Simulation summary

Q: What does HSE06 hybrid DFT give for V2RhGa (space group I4/mmm, no. 139)?
A: The calculated bandgap is 0.00 eV.

Task: estimate the HSE06 hybrid DFT result for Co2MoSi3 (space group R3m).
Answer: calculated bandgap 0.69 eV

Q: What does HSEsol give for the (010) surface of LaGa3 (space group C2/m) (10.6 Å film)?
A: The calculated bandgap is 0.00 eV.

Q: What does HSE06 hybrid DFT give for the (100) surface of GdCuO3 (space group Pnma) (6.2 Å film)?
A: The calculated bandgap is 1.52 eV.